Computed values

Within r2SCAN, Ir2Ni2P3Y2 (I-4m2, No. 119) is found to have a shear elastic modulus of 86 GPa and a Young's modulus E of 221 GPa.
Pb2Rh (Fddd, No. 70) was studied in r2SCAN, where its shear elastic modulus equals 27 GPa and its Young's modulus E equals 73 GPa.
Within r2SCAN, As2Co2Na (I4/mmm, No. 139) is found to have a shear elastic modulus of 24 GPa and a Young's modulus E of 64 GPa.
PbFCl-type strontium fluorobromide was studied in r2SCAN+rVV10, where its shear elastic modulus equals 26 GPa and its Young's modulus E equals 65 GPa.
PdRe3Si4 (R3, No. 146) was studied in r2SCAN, where its shear elastic modulus equals 92 GPa and its Young's modulus E equals 243 GPa.
Fe3Sb2Ti2 (R3m, No. 160) (NM calculation) was studied in r2SCAN+rVV10, where its shear elastic modulus equals 109 GPa and its Young's modulus E equals 274 GPa.
Within r2SCAN, GaHfPd (P-62c, No. 190) is found to have a shear elastic modulus of 72.5 GPa and a Young's modulus E of 189 GPa.
AsCuEu (P63/mmc, No. 194) was studied in r2SCAN, where its shear elastic modulus equals 48 GPa and its Young's modulus E equals 118 GPa.
B2HNiTa2 (P4/mbm, No. 127) was studied in r2SCAN, where its shear elastic modulus equals 146 GPa and its Young's modulus E equals 373 GPa.
Within r2SCAN+rVV10, Cs2F6NaSb (P4/nmm, No. 129) is found to have a shear elastic modulus of 10 GPa and a Young's modulus E of 26 GPa.
InLu2Pd4Zn (P4/mmm, No. 123) was studied in PBE, where its shear elastic modulus equals 24.7 GPa and its Young's modulus E equals 69 GPa.
Within r2SCAN, ilmenite-type nickel titanate is found to have a shear elastic modulus of 91.5 GPa and a Young's modulus E of 239 GPa.